Task: estimate the r2SCAN result for an In atom (bonded to 6 O; 3.37 Å from the defect) at an O vacancy with one H 3.3 Å away (charge -1; as H on metal; the missing O was bonded to 3 In and 1 Zn; the metals nearest to the vacant site are In at 1.8 Å, In at 1.9 Å, In at 2.0 Å, In at 3.4 Å and In at 3.5 Å) in amorphous In-Zn mixed oxide with a molar In-to-Zn ratio of 2:1 (remark: not checked against measurements; a learned potential made the glass; metals trap two of the electrons, and in HSE06 such forms are almost never as stable as charge +1; without the cell's charged background, about 0.2 eV higher per unit of positive charge; with the core hole its sign may differ).
Answer: initial-state In 1s core-level binding energy shift relative to the In average in the defect-free film 0.61 eV and initial-state In 1s core-level shift (CLS) from the same atom's binding energy in the pristine structure -0.14 eV

Task: estimate the r2SCAN on HSE06 geometries result for C on the N site next to Ca on the Al site (C_N–Ca_Al) in wurtzite AlN (charge +1, spin 1/2, about Cs symmetry, nucleus: Al with 3 N at 1.87 Å and 1 C at 1.97 Å, 3.3 Å from the atom with the most spin) (remark: this charge is never the stable one; the isotropic part lacks core polarization).
Answer: isotropic component of the aluminum-27 hyperfine interaction 5.16 MHz and ²⁷Al anisotropic hyperfine constant b (A∥ = a + 2b) -1.20 MHz